Calculated properties

r²SCAN gives Mg6Ag2Ga in Immm a product of resistivity and electron mean free path along the least favourable axis of 19.6 ×10⁻¹⁶ Ω m². r²SCAN gives Cr3Ga4 in C2/m, No. 12 a product of resistivity and electron mean free path along the least favourable axis of 77.1 ×10⁻¹⁶ Ω m². r²SCAN predicts that RuSb in Pnma has a product of resistivity and electron mean free path along the least favourable axis of 16.0 ×10⁻¹⁶ Ω m². r2SCAN+rVV10 gives NiHfTe in Cmcm, No. 63 a product of resistivity and electron mean free path along the least favourable axis of 392 ×10⁻¹⁶ Ω m². r²SCAN predicts that NiRhSn2 in Pmc21 has a product of resistivity and electron mean free path along the least favourable axis of 28.0 ×10⁻¹⁶ Ω m². r²SCAN gives Zr5Al3N in P63/mcm, No. 193 a product of resistivity and electron mean free path along the least favourable axis of 42.4 ×10⁻¹⁶ Ω m². r²SCAN gives Sc3PtAl3Sn2 in P-62m, No. 189 a product of resistivity and electron mean free path along the least favourable axis of 27.4 ×10⁻¹⁶ Ω m². r²SCAN gives La3Zn3Ga2 in Cmcm, No. 63 a product of resistivity and electron mean free path along the least favourable axis of 29.5 ×10⁻¹⁶ Ω m².